cubic Au-Zn compound AuZn [P2<sub>1</sub>3, cubic], Mössbauer signal from 197Au nuclei | r²SCAN | ΔE<sub>Q</sub>(Au) -0.53 mm/s | main component V<sub>zz</sub> of the EFG tensor at Au -5.02 ×10²¹ V/m² | electric field gradient asymmetry η at the gold nucleus 0.00
rhombohedral Ca<sub>2</sub>BiSbO<sub>6</sub> [R3, rhombohedral] | r²SCAN | u<sub>rms</sub>,∥c(Ca, 298 K) 0.091 Å | rms displacement of Ca perpendicular to c at 298 K 0.081 Å | u<sub>rms</sub>,∥c(Bi, 298 K) 0.075 Å | rms displacement of Bi perpendicular to c at 298 K 0.076 Å | u<sub>rms</sub>,∥c(Sb, 298 K) 0.065 Å | rms displacement of Sb perpendicular to c at 298 K 0.060 Å
Bi2Se3 [P21/m] | r2SCAN+rVV10 | Bi RMS displacement per axis at 298 K 0.120 Å | Se RMS displacement per axis at 298 K 0.114 Å
NiAs-type barium oxide [P6<sub>3</sub>/mmc, hexagonal], O interstitial | r2SCAN with HSE06 band edges | classical NMP barrier (e⁻ capture, initial charge state -1) 0.15 eV | peak emission energy E<sub>em</sub> for electron capture at charge -1 (if radiative) 0.92 eV
Sr2IrSnN [P4/mmm] | r²SCAN | magnitude of C<sub>Q</sub>(Ir) 1095 MHz | highest Ir NQR frequency 547 MHz
Y3Ir2In3 [P-62m] | r²SCAN | main component V<sub>zz</sub> of the EFG tensor at Ir 29.0 ×10²¹ V/m² | electric field gradient asymmetry η at the iridium nucleus 0.00 | magnitude of C<sub>Q</sub>(Ir) 572 MHz | highest Ir NQR frequency 286 MHz
rhombohedral barium hexafluoroiridate(IV) (BaIrF<sub>6</sub>) [R-3m, rhombohedral], Mössbauer signal from 193Ir nuclei | r²SCAN | ΔE<sub>Q</sub>(Ir) -6.43 mm/s | main component V<sub>zz</sub> of the EFG tensor at Ir -41.6 ×10²¹ V/m² | electric field gradient asymmetry η at the iridium nucleus 0.12
orthorhombic BiAlO<sub>3</sub> (bismuth aluminum oxide) [Pmc2<sub>1</sub>, orthorhombic] | r²SCAN | √⟨u_a²⟩ of O at 298 K 0.079 Å | O rms displacement from equilibrium along b, ⟨u_b²⟩^(1/2), at 298 K 0.080 Å | u<sub>rms</sub>,∥c(O, 298 K) 0.077 Å